Simulation summary

PET-OMat-S (machine-learned potential) run on Ru5Ni (R32), (10-10) surface, 8.0 Å film finished: E_surf = 2.98 J m-2
MACE-MPA-0 (machine-learned potential) run on PrAlH6 (R-3m, #166), (11-20) slab, 15.7 Å film finished: E_surf = 0.39 J m-2
MACE-MPA-0 (machine-learned potential) run on SrOsO3 (C2/m), (001) surface, 16.4 Å film finished: E_surf = 1.10 J m-2
MS0 run on Ag2SnSe3 (Fdd2), (010) surface, 19.2 Å film (remark: doubtful: it includes the strain energy of another functional's geometry) finished: E_surf = 0.27 J m-2